Calculated properties

When Y2Ga3 in Cmcm is calculated with r2SCAN, from the Fermi surface, the average plasma frequency is 3.13 eV.
When orthorhombic Hg3SeS2 in Imm2 is calculated with HSE06 hybrid DFT, the magnetic moment is 0.00 μB/atom.
We ran r2SCAN, for the best-conducting or the mean polarisation on Fe5Co2 in R-3m (remark: above a zero of ε1 at 2.26 eV that is too damped to count) and found that its lowest plasmon energy for the most conductive or the average polarisation is 6.98 eV.
When Mn3SnH in Pm-3m is calculated with r2SCAN meta-GGA, the volume per atom is 13.0 A^3/atom.
When monoclinic Be2Ge2AsP3 in C2 (temperature: 300, carriers: holes, doping: 19) is calculated with AMSET, without screening, in r2SCAN with spin-orbit coupling, the hole mobility at room temperature (AMSET) is 562 cm²/(V s) and the p-type Seebeck coefficient S (10¹⁹ cm⁻³, 300 K, AMSET) is 254 uV/K.
When triclinic Li2Cu5Si4O14 in P-1 is calculated with r2SCAN+U, the phonon mean free path at 50% cumulative lattice thermal conductivity at room temperature (BTE, r2SCAN+U) is 41.0 nm and the four-phonon contribution to the total scattering rate of heat-carrying phonons at room temperature (BTE, r2SCAN+U) is 9.6 %.
When monoclinic La-Rh-Cd compound LaRhCd3 in P2_1/m is calculated with anisotropic Eliashberg theory in r2SCAN, the T_c (anisotropic Eliashberg, r2SCAN, any SOC correction included) is 0.2 K.
When tetragonal magnesium mercury cadmium sulfide (Mg2HgCdS4) in I-42m is calculated with r2SCAN+rVV10, the aa component of the lattice thermal conductivity tensor at room temperature (BTE with r2SCAN force constants) is 4.33 W/m-K, the κ_L along b at room temperature (r2SCAN, phonon BTE) is 4.33 W/m-K, the lattice thermal conductivity κ_L in the c direction at room temperature from the phonon BTE with the r2SCAN functional is 1.90 W/m-K, the phonon MFP at 50% of cumulative κ_L at room temperature from the Boltzmann transport equation with r2SCAN is 14.4 nm, the κ_L (avg., isotopically pure, 300 K, r2SCAN-BTE) is 3.58 W/m-K and the four-phonon (4ph) share of scattering among the phonons responsible for heat transport at room temperature from the Peierls–Boltzmann equation in r2SCAN is 25.0 %.
When the (100) facet of NaCl-type yttrium monotelluride is calculated with r2SCAN meta-GGA, the work function φ is 3.21 eV.
We ran r2SCAN meta-GGA on the (110) facet of tetragonal lithium iridium oxide (Li4IrO5) in I4/m and found that its ionization potential (IP) is 5.20 eV.
When rhombohedral Sm-Hg compound Sm3Hg8 in R-3m is calculated with r2SCAN+rVV10 (remark: 4f moments left out), the magnetic moment is 0.00 μB/atom.
We ran r2SCAN+U on V3O4F2 in Pmn21 and found that its largest atomic magnetic moment is 1.49 μB, its magnetic polarization J is 0.61 T and its energy gain of the FM state over the most stable alternative spin configuration is 13 meV per magnetic atom.
When the (011) facet of orthorhombic hafnium molybdenum nitride (HfMoN2) in Pnma is calculated with r2SCAN meta-GGA, the specific surface energy is 2.17 J/m2.
When the (11-2) surface of CeTeO5 in C2/c is calculated with r2SCAN meta-GGA, the specific surface energy is 0.79 J/m2.
When perovskite praseodymium gallate is calculated with r2SCAN meta-GGA, the formation enthalpy is -2.90 eV per atom.
We ran r2SCAN meta-GGA on chalcopyrite CdSnP2 in I-42d and found that its r2SCAN Boltzmann-transport lattice thermal conductivity κ_l along the best-conducting direction at room temperature is 17.71 W/m-K.